Compound	Space group	Method	Result
CuAu-ordered GaAs₀.₅P₀.₅	-	r2SCAN meta-GGA	4s orbital population per Ga atom (occupied states) 1.0; barycentre of the filled part of the Ga 4s band referenced to the valence band edge Ev -7.13 eV; 4p orbital population per Ga atom (occupied states) 1.9; 4s orbital population per As atom (occupied states) 1.4; barycentre of the filled part of the As 4s band referenced to the valence band edge Ev -10.95 eV; 4p orbital population per As atom (occupied states) 3.6
C₆H₁₆F₂N₂O₆SU	P-1	r²SCAN+rVV10	elastic tensor component C11 43.0 GPa; elastic tensor component C12 20.3 GPa; elastic tensor component C13 21.0 GPa; elastic tensor component C22 65.0 GPa; elastic tensor component C23 17.3 GPa; elastic tensor component C33 46.6 GPa
Sn₃SrCs₄Br₁₂	Im-3m	r²SCAN+rVV10	atomic volume 39.5 Å^3/atom
orthorhombic-I ZrO₂	-	r²SCAN+SOC	spin-splitting energy ΔE (VB) 0.00 meV; spin-splitting parameter α of the valence band 0.00 eV Å; energy separation of the spin-split conduction bands 0.00 meV; spin-splitting coefficient α for conduction electrons 0.00 eV Å
VBa₂Si₂O₈	P4bm	HSE06 hybrid DFT	calculated direct gap Eg^dir 4.14 eV
MnCoS₄	P2₁/c	r2SCAN meta-GGA	local magnetic moment on Co -2.15 Bohr magnetons; local magnetic moment on Mn 4.12 Bohr magnetons
Zn₂PdRh	Fm-3m	r2SCAN meta-GGA	unscreened Drude ħω_p 5.65 eV; lowest plasmon energy 19.00 eV; Q_LSP (−ε′/ε″) at 633 nm 0.04; absorptance averaged over the solar spectrum in the opaque limit 42 %; visible light transmittance of a 10 nm film 25 %; average interband contribution to Im(ε) in the 800–2500 nm range 19
Rb₂Fr₃Br₅	C2/m	r²SCAN+rVV10	Bader partial charge averaged over Fr sites 0.84 e; Bader partial charge averaged over Rb sites 0.85 e; Bader partial charge averaged over Br sites -0.84 e
Rb4CuCd3F12	I4/mmm	r2SCAN meta-GGA	electron effective mass along c 16 mₑ
NpSe₂Cl₂	C2/m	HSE06 hybrid DFT	calculated direct gap Eg^dir 1.33 eV
MoLaCa₂O₆	P2₁/c	r²SCAN+U	elastic tensor component C11 209 GPa; elastic tensor component C12 112 GPa; elastic tensor component C13 88.1 GPa; elastic tensor component C22 244 GPa; elastic tensor component C23 81.9 GPa; elastic tensor component C33 196 GPa
YbAg3Al2	Cmmm	r2SCAN meta-GGA	imaginary part of the dielectric constant due to interband transitions at 0.5 eV 136; imaginary part of the dielectric constant due to interband transitions at 0.75 eV 49; imaginary part of the dielectric constant due to interband transitions at 1 eV 32; imaginary part of the dielectric constant due to interband transitions at 1.25 eV 21; imaginary part of the dielectric constant due to interband transitions at 1.5 eV 12; imaginary part of the dielectric constant due to interband transitions at 2 eV 11
ZrHf₃O	Cm	r2SCAN meta-GGA	density of states at the Fermi level with spin-orbit coupling 0.54 per eV per atom; cohesive energy including spin-orbit coupling 6.44 eV atom⁻¹
Sr₂CaP₂O₈	R-3m	r2SCAN meta-GGA	compression modulus 101 GPa
Cs2Fe(CO3)2	C2/m	r²SCAN+U	VB1–VB2 splitting in the spin channel of the VBM 0.97 eV
CuRu₂P₄O₁₄	P-1	r2SCAN meta-GGA	rigidity modulus 42.8 GPa; Young's modulus (Y) 108 GPa; lateral contraction ratio ν 0.27; density ρ 4.02 g/cm3; incompressibility K 63.7 GPa; elastic anisotropy (universal index) 3.0
Sc₇CCl₁₂	R3	r2SCAN meta-GGA	3d orbital population per Sc atom (occupied states) 1.7; Sc 3d-band center vs. EF (occupied states) -3.33 eV; 2p orbital population per C atom (occupied states) 3.5; C 2p-band center vs. EF (occupied states) -3.18 eV; 3p orbital population per Cl atom (occupied states) 5.4; Cl 3p-band center vs. EF (occupied states) -5.86 eV
Au₃Ge₄	C2/m	r2SCAN meta-GGA	plasma energy 5.44 eV; rms electron group velocity at EF 8.34 ×10⁵ m/s; figure of merit ρ0λ 14.7 ×10⁻¹⁶ Ω m²; minimum plasma frequency 5.00 eV; largest principal value of ωp 5.82 eV; figure of merit ρλ along the optimal transport axis 13.6 ×10⁻¹⁶ Ω m²
C₂₀H₁₄F₄O₄	P-1	r²SCAN+rVV10	density ρ 1.61 g/cm3
Rb5Pb3Br12	P-62m	r²SCAN+rVV10	Bader partial charge averaged over Rb sites 0.84 e; Bader partial charge averaged over Pb sites 1.22 e; Bader partial charge averaged over Br sites -0.66 e
BiLa₃O₄Cl₄	Amm2	r²SCAN shifted to the HSE06 gap+SOC	photon energy at which the direct absorption coefficient reaches 1 μm⁻¹ 4.57 eV; calculated absorption edge offset above Eg 0.16 eV; photon energy at which the direct absorption coefficient reaches 10 μm⁻¹ 4.63 eV; α_dir(589 nm) 0.00 per μm; ideal solar cell efficiency for a 0.5 μm thick absorber with direct absorption only 0.0 %
AgPt₆B₃	Cm	r2SCAN meta-GGA	Bader partial charge averaged over Pt sites -0.33 e; Bader partial charge averaged over Ag sites 0.38 e; Bader partial charge averaged over B sites 0.53 e
CuPt₂Pd₅	Immm	r2SCAN meta-GGA	formation enthalpy -0.07 eV atom⁻¹
LuTeCl	Pmmn	r²SCAN+rVV10	m*e (∥ layers) 0.79 mₑ; density of states effective mass for electrons 1.7 mₑ; electron effective density of states (Nc) at 300 K 5.5e+19 per cm³; energy distance from the lowest conduction band to the next 0.00 eV; effective mass of holes 0.43 mₑ; in-plane hole mass 0.29 mₑ